{"compound": "Mo₂W₃", "system": "slab cut parallel to the (100) plane, ≈13-Å-thick layer, film plane {211} in the underlying cubic frame", "method": "DFT-PBE", "work function [eV]": 4.3}
{"compound": "(0 0 1) tetragonal lanthanum carbide surface", "system": "d_slab = 6.6 Å", "method": "DFT-PBE", "work function [eV]": 4.0}
{"compound": "(1 0 0) CoCu₂O₃ surface", "space_group": "Pmmn", "system": "d_slab = 5.7 Å", "method": "LDA+U", "remark": "not the ground state", "work function [eV]": 5.8}
{"compound": "(0 0 1) C11b niobium disilicide surface", "space_group": "I4/mmm", "system": "d_slab = 12.2 Å", "method": "DFT-PBEsol", "work function [eV]": 4.4, "measured": "NbSi2 (P6222): work function = 4.19 eV (298 K)"}
{"compound": "molybdenum monocarbide", "system": "slab cut parallel to the (11-20) plane, ~7 Å thick, outermost C replaced by Si", "method": "DFT-r2SCAN", "work function [eV]": 4.8}
{"compound": "Li2Pt", "space_group": "P6/mmm", "system": "(11-20) surface, 10.4 Å film", "method": "DFT-PBE", "work function [eV]": 3.5}
{"compound": "(0001) Ga₃Ni₂ surface", "space_group": "P-3m1", "system": "d_slab = 14.8 Å", "method": "rSCAN", "work function [eV]": 4.7}
{"compound": "(11-20) Bi₂NiPd surface", "space_group": "P-3m1", "system": "d_slab = 4.2 Å", "method": "DFT-PBE", "work function [eV]": 3.7}
{"compound": "GeSb₂Se₄", "space_group": "R3m", "system": "atomically thin sheet, N = 2 layers", "method": "DFT (LDA)", "remark": "doubtful", "work function [eV]": 5.9}
{"compound": "WMoSi4", "space_group": "Cmmm", "system": "(010) surface, 3.9 Å film", "method": "DFT-PBE", "work function [eV]": 4.5}
{"compound": "(0 1 0) Mo₃Nb₂ surface", "space_group": "C2/m", "system": "d_slab = 13.5 Å", "method": "optB88-vdW", "work function [eV]": 4.7}
{"compound": "zinc thioindate", "system": "atomically thin sheet", "method": "DFT (LDA)", "remark": "doubtful", "work function [eV]": 6.7}
{"compound": "(0 1 0) MnP-type palladium monogermanide surface", "system": "d_slab = 3.5 Å", "method": "optB86b-vdW", "work function [eV]": 4.9}
{"compound": "(1 0 0) OSW surface", "space_group": "Cmmm", "system": "d_slab = 10.4 Å", "method": "DFT-PBEsol", "work function [eV]": 4.6}
{"compound": "BiSn", "system": "slab cut parallel to the (100) plane, ~9 Å thick, outermost Sn replaced by In", "method": "DFT-r2SCAN", "work function [eV]": 4.2}
{"compound": "FeGa2S4", "system": "Sb substituting for Fe in a sheet, 1 in 4", "method": "DFT-PBEsol", "work function [eV]": 4.1}
{"compound": "WIrO4", "space_group": "P-421m", "system": "(100) surface, 4.6 Å film", "method": "DFT-PBEsol", "work function [eV]": 5.3}
{"compound": "C14 SrMg2", "space_group": "P63/mmc", "system": "(10-10) surface, 5.6 Å film", "method": "WC", "work function [eV]": 2.7}
{"compound": "(0 1 0) CoPtSi₂ surface", "space_group": "Pmc2₁", "system": "d_slab = 5.9 Å", "method": "PW91", "work function [eV]": 4.8}
{"compound": "(0 0 1) Ge₆NbTa₂ surface", "space_group": "C222", "system": "d_slab = 13.6 Å", "method": "r2SCAN+SOC", "work function [eV]": 4.5}
{"compound": "(0 0 1) GeSiTi surface", "space_group": "P2/c", "system": "d_slab = 9.0 Å", "method": "DFT-r2SCAN", "work function [eV]": 4.8}
{"compound": "Al", "space_group": "Fm-3m", "system": "(111) surface, 20.9 Å film", "method": "DFT-PBE", "work function [eV]": 3.8, "measured": "work function = 4.3 eV (single crystal, (111) face)"}
{"compound": "(1 0 0) InN₃ScY surface", "space_group": "C2/m", "system": "d_slab = 4.9 Å", "method": "DFT-PBEsol", "work function [eV]": 3.1}
{"compound": "TaSiAs", "space_group": "P4/nmm", "system": "(100) surface, 7.0 Å film", "method": "DFT (LDA)", "work function [eV]": 4.8}
{"compound": "(1 0 0) As₂CoNiSr surface", "space_group": "I-4m2", "system": "d_slab = 8.1 Å", "method": "DFT-PBE", "work function [eV]": 3.9}
{"compound": "Nb₅S₈", "space_group": "C2/m", "system": "atomically thin sheet, 1L", "method": "DFT (LDA)", "work function [eV]": 6.1}
{"compound": "(0 1 0) TiW surface", "space_group": "Cmmm", "system": "d_slab = 11.4 Å", "method": "DFT-PBE", "work function [eV]": 4.6}
{"compound": "(1 0 0) Au₂Cu₂InSn surface", "space_group": "I4mm", "system": "d_slab = 8.0 Å", "method": "DFT-PBE", "work function [eV]": 4.6}
{"compound": "Ni2ZnCu", "space_group": "Fm-3m", "system": "(110) surface, 6.0 Å film", "method": "DFT-PBEsol", "work function [eV]": 5.0}
{"compound": "(1 1 0) GeSiW surface", "space_group": "I4mm", "system": "d_slab = 6.9 Å", "method": "rev-vdW-DF2", "work function [eV]": 4.6}
{"compound": "(0 1 0) trisilver tetroxide surface", "space_group": "P2₁/c", "system": "d_slab = 13.8 Å", "method": "PBE+D3(BJ)", "work function [eV]": 6.1}
{"compound": "(11-20) C₂TaTi surface", "space_group": "R-3m", "system": "d_slab = 9.3 Å", "method": "RPBE", "work function [eV]": 3.8}